crystal & system & theory & remark & surface-normal component of the infrared intensity per cell [km/mol] \\
\hline
α-cristobalite SiO2(101) with 4.9 single silanols per nm² & band of the bend of OH bonded to Si (mixed with the Si-O stretch of OH bonded to Si; motion of the slab's own bonds; the 3rd highest in wavenumber of 4 such; one mode per cell) at the reacting site after the step O-Ru(C5H5)* + HCOOH → O-Ru(O2CH)* + CpH (earlier: RuCp2 binds at O-H and loses Cp as CpH), 1.6 nm² cell & PBEsol & not checked against measurements; the product may have lower forms & 0.3 \\